{"formula": "rhombohedral Cu4GaP10", "sg": "R3m", "case": "Ag replacing Cu (6-fold site), substitution level 1/8", "xc": "HSE06 hybrid DFT", "density of states within about 0.4 eV of the Fermi level [states/eV per atom]": 0.292}